First-principles data

atomic fluorine incorporated interstitially just below the Al-terminated (001) facet of θ-CuAl<sub>2</sub>, least strongly bound atom of the F adlayer (5.5 nm⁻², 4 per cell), lowest-energy site at a depth of 2.15 to 5 Å, other adatoms remaining on the surface by BEEF-vdW on rescaled rev-vdW-DF2 geometries (remark: the same calculation in rev-vdW-DF2 missed its lab check on pure metals) => E<sub>rel</sub> with respect to F_ads 1.61 eV
gas-phase dissociative electron attachment e⁻ + ReMe4 → ReMe3 + CH3⁻ by PBE0-D3(BJ)//ωB97X-D3(BJ) (remark: not checked against measurements) => thermochemical reaction threshold ΔE(0 K) 2.81 eV
rutile germania in #136, Al dopant on a Ge site (Al<sub>Ge</sub>), charge 0, spin 1/2, about Cs symmetry, nucleus: Ge with 6 O at 1.83 to 1.98 Å, 1.98 Å from the atom with the most spin by HSE06 (remark: the isotropic part lacks core polarization) => isotropic component of the germanium-73 hyperfine tensor 6.66 MHz, uniaxial part (A∥ − A<sub>iso</sub>)/2 of the Ge-73 hyperfine tensor 0.27 MHz
the gas-phase dissociative electron attachment e⁻ + SiMe(OEt)3 → Si(OEt)3 + CH3⁻ by B2GP-PLYP-D3(BJ)//ωB97X-D3(BJ) (remark: not checked against measurements) => thermochemical reaction threshold ΔE(0 K) 4.09 eV